Simulation summary

CHCHCHCCCHO* on Ir(211) by rev-vdW-DF2 -> smallest bond length between C of the adsorbate and Ir of the surface 2.02 Å, smallest bond length between O of the adsorbate and Ir of the surface 2.11 Å, longest carbon-carbon bond length in the adsorbate 1.48 Å, C–O bond length in the adsorbate 1.27 Å